Calculated properties

Crystal  Symmetry  Case  measured  Method  Result
rhombohedral Ti₁₁RhB₂₄  R3̄m, no. 166  (011̄2) surface plane  -  r²SCAN  surface energy 3.43 J/m²
monoclinic BaGa₄Se₇ (BGSe)  Pc, no. 7  -  -  r²SCAN  formation energy -1.04 eV per atom
arsenopyrite-type RuSbTe  -  -  band gap 0.5 eV  r2SCAN+rVV10  calculated band gap 0.95 eV
Ta2Sn  I4/mmm  -  -  r²SCAN  net magnetic moment 0.00 μB per atom